DFT results

r2SCAN predicts that CaCuLa₂ (P4/mmm, tetragonal) has a field gradient Vzz (Ca) of -0.48 ×10²¹ V/m², a field gradient's asymmetry (Ca) of 0.00, a quadrupole coupling size (Ca) of 0.478 MHz, a highest NQR line (Ca) of 0.102 MHz, a field gradient Vzz (La) of 6.31 ×10²¹ V/m² and a field gradient's asymmetry (La) of 0.00.